First-principles data

According to SCAN+rVV10, MgRh5 (R32) has a volume of 13.7 Å³ per atom.

At the DFT-HSE06 level, Cu4P (I4/m) shows a volume of 12.1 Å³ per atom.

According to DFT-PBEsol, Al2Se5 (I4/m) (+1% biaxial strain in the (001) plane) has a volume of 24.0 Å³ per atom.

At the r²SCAN-L level, SrMg2Sn2 (I4/mmm) (+1.2% uniaxial strain parallel to [110]) shows a theoretical band gap of 0.00 eV.

At the PET-OMat-S+D3(BJ) (machine-learned potential) level, ScTaO4 (C2/c) (-3.6% biaxial strain in the (001) plane, other dimensions held) shows a lowest optical phonon at the zone centre (negative if imaginary) of -26.74 cm⁻¹.

According to M06-SX, RbK3Zn2As2H2 (Pm) (-3.6% [001] uniaxial strain, lateral dimensions fixed) has a theoretical band gap of 2.39 eV.

At the rev-vdW-DF2 level, Cd4MgS4Se (R3m) (+1.6% isotropic strain within the (11-20) plane) shows a theoretical band gap of 0.62 eV.

At the DFT-PBEsol level, Hf2GaSb3 (P-4m2) shows a lowest optical phonon at the zone centre (negative if imaginary) of 78.49 cm⁻¹.

At the DFT-PBEsol level, B1 CaO (+1.5% uniaxial strain parallel to [110]) shows a theoretical smallest direct gap of 3.881 eV. Measurements on unstrained CaO (NaCl type, Fm-3m) find a smallest direct gap of 6.88 eV (single crystal, 2 K, direct gap at X point).

According to DFT-HSE06, In3AsS3 (Cm) has a theoretical smallest direct gap of 1.265 eV.

At the DFT-r2SCAN level, NiPt3Al8 (Pm-3m) (remark: without LO-TO splitting) shows a highest zone-center phonon frequency of 342 cm⁻¹.

At the DFT-PBEsol level, BaSrAu4Ag2Zn4 (C2/m) shows a lowest optical phonon at the zone centre (negative if imaginary) of 39.30 cm⁻¹.

According to DFT-PBEsol, Ti4Fe (I4/m) has an elastic constant C33 of 239.6 GPa, an elastic constant C44 of 48.36 GPa, a Poisson's ratio (Hill average) of 0.329, a longitudinal speed of sound in a polycrystal of 6.160 km/s, a transverse speed of sound in a polycrystal of 3.111 km/s and an elastic Debye temperature of 422.6 K.

At the DFT-PBEsol level, Ni2In3 (P-3m1) (+2% biaxial strain in the (11-20) plane) shows a lowest optical phonon at the zone centre (negative if imaginary) of 102.4 cm⁻¹.

At the WC level, Sr2AuO2F (R-3m) (remark: doubtful: it includes the strain energy of another functional's geometry) shows a formation energy of -2.46 eV per atom.

At the mBEEF level, Ti2RhAl5 (Cmmm) (remark: doubtful: it includes the strain energy of another functional's geometry) shows a formation energy of -0.63 eV per atom.

According to SOGGA, Al2TeSe4 (I4/m) (-3% [110] uniaxial strain, lateral dimensions fixed) (remark: without LO-TO splitting) has a highest zone-center phonon frequency of 404 cm⁻¹.

According to LDA (VWN), K6Hg3O (C2/m) (P = 1 GPa) has a density of states within about 0.2 eV of the Fermi level of 0.543 states/eV per atom.

According to DFT-PBEsol, Tl2S (P-3m1) (with the lattice vectors of Tl2Se) has a lowest optical phonon at the zone centre (negative if imaginary) of 47.95 cm⁻¹.

According to r²SCAN+D3(BJ)-ATM, Cs2NaInBr6 (Fm-3m) has a volume of 34.2 Å³ per atom.

At the DFT-HSE06 level, CaAu5Zn (I-4m2) (with the lattice vectors of SrAu5Zn) (remark: doubtful) shows a density of states within about 0.2 eV of the Fermi level of 0.313 states/eV per atom.

According to RS-DDH+SOC, Sn3SeS5 (P3m1) ((0001) biaxial strain, ε_∥ = +1.5%, ε_⊥ = 0) has a theoretical smallest direct gap of 1.922 eV.

At the HISS level, Be4ZnCdSe6 (P1) shows a volume of 19.5 Å³ per atom.

At the PET-OMAD-S (machine-learned potential) level, Cd4MgSeTe4 (I-4m2) (remark: without LO-TO splitting) shows a highest zone-center phonon frequency of 270 cm⁻¹.

At the HSE06+D3(BJ) level, ZrPt2S2Se4 (P3m1) shows a theoretical band gap of 0.00 eV.

According to DFT-HSE06, RbTaAs2 (I-42d) has a theoretical smallest direct gap of 0.857 eV.

According to optB88-vdW, LaY3Pd4O10 (Pm) (+1.2% isotropic strain within the (001) plane) has a theoretical band gap of 1.10 eV.

At the DFT-PBEsol level, Ga3AlB3N7 (R3m) (P = 8 GPa) (remark: without LO-TO splitting) shows a highest zone-center phonon frequency of 1226 cm⁻¹.

At the DFT-r2SCAN level, Zr2CoIr3In2 (C222) (+3% biaxial strain in the (010) plane, other dimensions held) shows a mean distance to the nearest neighbour of 2.841 Å, a shortest distance from Ir to its first shell of neighbours of 2.831 Å and a longest distance from Ir to its first shell of neighbours of 3.144 Å.

According to DFT (LDA), antiperovskite Sc3InN has a density of states within about 0.4 eV of the Fermi level of 0.468 states/eV per atom.

According to DFT-PBEsol, MnV3P2 (I4mm) has an elastic constant C44 of 108.2 GPa and a largest spin moment on one atom of 2.293 μB.

According to r²SCAN+rVV10, MoI3 (C2/m) has a volume of 35.6 Å³ per atom.